Q: What does r2SCAN+rVV10 give for amorphous Zn69In13Sn11Ga7 oxide (remark: a learned potential made the glass)?
A: The density (d) is 6.028 g/cm³, the Young's modulus is 110 GPa, the average number of nearest neighbors per cation is 4.67, the average bond length d_avg is 2.028 angstrom and the energy of formation from the elements is -1.65 eV atom⁻¹.

Q: What does r2SCAN+rVV10 give for amorphous Si41Sb15Te44 (remark: a learned potential made the glass)?
A: The density (d) is 4.523 g/cm³, the Young's modulus is 27.8 GPa, the average coordination number is 3.00, the average bond length d_avg is 2.562 angstrom and the energy of formation from the elements is 0.0738 eV atom⁻¹.

Q: What does r2SCAN give for Co57Fe28Zr7B8 glass (remark: a learned potential made the glass)?
A: The density (d) is 8.092 g/cm³, the average coordination number is 12.4, the average bond length d_avg is 2.544 angstrom and the energy of formation from the elements is 0.0106 eV atom⁻¹.

Q: What does r2SCAN+rVV10 give for amorphous (ZrO2)0.57(HfO2)0.355(Al2O3)0.075 (remark: a learned potential made the glass)?
A: The density (d) is 6.600 g/cm³, the Young's modulus is 143 GPa, the average number of nearest neighbors per cation is 6.30, the average bond length d_avg is 2.093 angstrom and the energy of formation from the elements is -3.63 eV atom⁻¹.

Task: estimate the r2SCAN+rVV10 result for amorphous Ge30As30Se40 (at.%) (remark: a learned potential made the glass).
Answer: density (d) 4.582 g/cm³, Young's modulus 26.2 GPa, average coordination number 2.91, average bond length d_avg 2.441 angstrom and energy of formation from the elements -0.0628 eV atom⁻¹

Task: estimate the r2SCAN+rVV10 result for amorphous (Al2O3)0.617(Nb2O5)0.252(HfO2)0.131 (remark: a learned potential made the glass).
Answer: density (d) 4.389 g/cm³, Young's modulus 131 GPa, average number of nearest neighbors per cation 5.16, average bond length d_avg 1.896 angstrom and energy of formation from the elements -3.14 eV atom⁻¹

Task: estimate the r2SCAN+rVV10 result for amorphous (ZnO)0.532(In2O3)0.156(SnO2)0.312 (remark: a learned potential made the glass).
Answer: density (d) 6.360 g/cm³, Young's modulus 104 GPa, average number of nearest neighbors per cation 5.06, average bond length d_avg 2.063 angstrom and energy of formation from the elements -1.69 eV atom⁻¹

Q: What does r2SCAN+rVV10 give for amorphous Hf53Ba35Al12 oxide (remark: a learned potential made the glass)?
A: The density (d) is 6.940 g/cm³, the Young's modulus is 79.1 GPa, the average number of nearest neighbors per cation is 6.12, the average bond length d_avg is 2.342 angstrom and the energy of formation from the elements is -3.51 eV atom⁻¹.

Q: What does r2SCAN give for Fe74W11B15 glass (remark: a learned potential made the glass)?
A: The density (d) is 9.228 g/cm³, the average coordination number is 12.3, the average bond length d_avg is 2.535 angstrom and the energy of formation from the elements is 0.132 eV atom⁻¹.

Task: estimate the r2SCAN+rVV10 result for amorphous (TiO2)0.52(SiO2)0.48 (remark: a learned potential made the glass).
Answer: density (d) 2.957 g/cm³, Young's modulus 74.6 GPa, average number of nearest neighbors per cation 4.52, average bond length d_avg 1.761 angstrom and energy of formation from the elements -3.10 eV atom⁻¹

Task: estimate the r2SCAN+rVV10 result for amorphous Si67B17Li16 oxide (remark: a learned potential made the glass).
Answer: density (d) 2.233 g/cm³, Young's modulus 60.7 GPa, average number of nearest neighbors per cation 3.79, average bond length d_avg 1.643 angstrom and energy of formation from the elements -2.85 eV atom⁻¹

Task: estimate the r2SCAN+rVV10 result for amorphous Ge17As22Se61 (remark: a learned potential made the glass).
Answer: density (d) 4.264 g/cm³, Young's modulus 15.4 GPa, average coordination number 2.56, average bond length d_avg 2.406 angstrom and energy of formation from the elements -0.118 eV atom⁻¹

Task: estimate the r2SCAN+rVV10 result for amorphous Ge23Sb38Te39 (remark: a learned potential made the glass).
Answer: density (d) 5.807 g/cm³, Young's modulus 27.1 GPa, average coordination number 2.99, average bond length d_avg 2.783 angstrom and energy of formation from the elements 0.0693 eV atom⁻¹

Q: What does r2SCAN give for amorphous Co56Fe29B15 (remark: a learned potential made the glass)?
A: The density (d) is 8.121 g/cm³, the average coordination number is 12.4, the average bond length d_avg is 2.455 angstrom and the energy of formation from the elements is 0.0306 eV atom⁻¹.

Q: What does r2SCAN+rVV10 give for amorphous Ge13Sb19Te68 (remark: a learned potential made the glass)?
A: The density (d) is 5.691 g/cm³, the Young's modulus is 21.2 GPa, the average coordination number is 2.63, the average bond length d_avg is 2.803 angstrom and the energy of formation from the elements is 0.0365 eV atom⁻¹.

Q: What does r2SCAN+rVV10 give for amorphous Ge9Si29As27Se35 (remark: a learned potential made the glass)?
A: The density (d) is 3.830 g/cm³, the Young's modulus is 27.7 GPa, the average coordination number is 3.01, the average bond length d_avg is 2.380 angstrom and the energy of formation from the elements is -0.137 eV atom⁻¹.

Q: What does r2SCAN+rVV10 give for amorphous Ge13As39Se48 (remark: a learned potential made the glass)?
A: The density (d) is 4.410 g/cm³, the Young's modulus is 17.6 GPa, the average coordination number is 2.65, the average bond length d_avg is 2.429 angstrom and the energy of formation from the elements is -0.0625 eV atom⁻¹.

Task: estimate the r2SCAN+rVV10 result for amorphous (SiO2)0.806(Al2O3)0.075(ZnO)0.118 (remark: a learned potential made the glass).
Answer: density (d) 2.544 g/cm³, Young's modulus 76.3 GPa, average number of nearest neighbors per cation 4.02, average bond length d_avg 1.680 angstrom and energy of formation from the elements -2.86 eV atom⁻¹

Q: What does a learned potential give for amorphous Ge22Te78?
A: The mass per unit volume is 5.371 g/cm³, the number density is 28.00 atoms/nm³ and the average coordination number is 2.621.

Q: What does r2SCAN+rVV10 give for amorphous Si0.71Al0.29O1.172N0.456 (remark: a learned potential made the glass)?
A: The density (d) is 2.712 g/cm³, the Young's modulus is 128 GPa, the average number of nearest neighbors per cation is 4.04, the average bond length d_avg is 1.707 angstrom and the energy of formation from the elements is -2.41 eV atom⁻¹.

Task: estimate the r2SCAN+rVV10 result for amorphous (TiO2)0.5(HfO2)0.364(Y2O3)0.136 (remark: a learned potential made the glass).
Answer: density (d) 6.165 g/cm³, Young's modulus 127 GPa, average number of nearest neighbors per cation 6.12, average bond length d_avg 2.092 angstrom and energy of formation from the elements -3.59 eV atom⁻¹

Q: What does r2SCAN+rVV10 give for amorphous (In2O3)0.481(SnO2)0.311(SiO2)0.207 (remark: a learned potential made the glass)?
A: The density (d) is 6.278 g/cm³, the Young's modulus is 111 GPa, the average number of nearest neighbors per cation is 5.52, the average bond length d_avg is 2.089 angstrom and the energy of formation from the elements is -1.96 eV atom⁻¹.

Task: estimate the r2SCAN+rVV10 result for amorphous (Ta2O5)0.333(SrO)0.36(HfO2)0.24(SiO2)0.067 (remark: a learned potential made the glass).
Answer: density (d) 7.133 g/cm³, Young's modulus 87.2 GPa, average number of nearest neighbors per cation 6.21, average bond length d_avg 2.189 angstrom and energy of formation from the elements -3.27 eV atom⁻¹

Q: What does r2SCAN+rVV10 give for amorphous (HfO2)0.83(Ta2O5)0.17 (remark: a learned potential made the glass)?
A: The density (d) is 9.100 g/cm³, the Young's modulus is 142 GPa, the average number of nearest neighbors per cation is 6.39, the average bond length d_avg is 2.074 angstrom and the energy of formation from the elements is -3.51 eV atom⁻¹.

Q: What does r2SCAN+rVV10 give for amorphous (SiO2)0.35(TiO2)0.07(TeO2)0.58 (remark: a learned potential made the glass)?
A: The density (d) is 4.402 g/cm³, the Young's modulus is 54.2 GPa, the average number of nearest neighbors per cation is 4.14, the average bond length d_avg is 1.845 angstrom and the energy of formation from the elements is -1.88 eV atom⁻¹.

Q: What does r2SCAN+rVV10 give for amorphous (SiO2)0.844(K2O)0.156 (remark: a learned potential made the glass)?
A: The density (d) is 2.312 g/cm³, the Young's modulus is 44.7 GPa, the average number of nearest neighbors per cation is 4.73, the average bond length d_avg is 2.099 angstrom and the energy of formation from the elements is -2.86 eV atom⁻¹.

Q: What does r2SCAN give for amorphous Co70B25Fe5 (remark: a learned potential made the glass)?
A: The density (d) is 8.180 g/cm³, the average coordination number is 12.1, the average bond length d_avg is 2.381 angstrom and the energy of formation from the elements is 0.00331 eV atom⁻¹.

Task: estimate the r2SCAN+rVV10 result for amorphous (HfO2)0.595(SiO2)0.173(Al2O3)0.081(ZrO2)0.151 (remark: a learned potential made the glass).
Answer: density (d) 7.045 g/cm³, Young's modulus 141 GPa, average number of nearest neighbors per cation 5.78, average bond length d_avg 2.025 angstrom and energy of formation from the elements -3.51 eV atom⁻¹

Q: What does r2SCAN+rVV10 give for amorphous Hf77Si23 oxide (remark: a learned potential made the glass)?
A: The density (d) is 7.714 g/cm³, the Young's modulus is 121 GPa, the average number of nearest neighbors per cation is 5.83, the average bond length d_avg is 2.036 angstrom and the energy of formation from the elements is -3.53 eV atom⁻¹.

Q: What does r2SCAN+rVV10 give for amorphous (Al2O3)0.323(B2O3)0.252(SiO2)0.315(ZnO)0.11 (remark: a learned potential made the glass)?
A: The density (d) is 2.606 g/cm³, the Young's modulus is 85.6 GPa, the average number of nearest neighbors per cation is 3.88, the average bond length d_avg is 1.669 angstrom and the energy of formation from the elements is -2.83 eV atom⁻¹.

Task: estimate the r2SCAN+rVV10 result for amorphous In52Ga40Zn8 oxide (remark: a learned potential made the glass).
Answer: density (d) 6.158 g/cm³, Young's modulus 105 GPa, average number of nearest neighbors per cation 5.01, average bond length d_avg 2.046 angstrom and energy of formation from the elements -1.85 eV atom⁻¹

Task: estimate the r2SCAN+rVV10 result for amorphous Ge23Te48Se29 (remark: a learned potential made the glass).
Answer: density (d) 4.971 g/cm³, Young's modulus 16.8 GPa, average coordination number 2.51, average bond length d_avg 2.564 angstrom and energy of formation from the elements -0.0333 eV atom⁻¹